Simulation summary

We ran revTPSS on neutral H in an interstitial position in cubic VC (32-atom cell, C-rich) (remark: doubtful: it includes the strain energy of another functional's geometry) and found that its E_form is 1.96 eV.

We ran DFT-PBEsol on tetragonal BaNiS2 (100) (P4/nmm, No. 129) (6.5 Å film) and found that its DOS within ~0.2 eV of EF is 0.703 states/eV per atom.

We ran PBEsol+D3 on ZnGeBr6 (R3) and found that its formation enthalpy is -0.89 eV/atom.

We ran PET-MAD-S 1.6 (machine-learned potential) on monoclinic Hf5TiC6 (C2/m, No. 12) and found that its formation enthalpy is -1.10 eV/atom.